First-principles data

| Formula | Space group | Theory | Formation energy [eV per atom] |
|---|---|---|---|
| AgAu7In2Sn2 | I4/mmm | DFT-r2SCAN | -0.09 |
| IrPuSrO6 | P-31c, #163 | r2SCAN+U | -2.27 |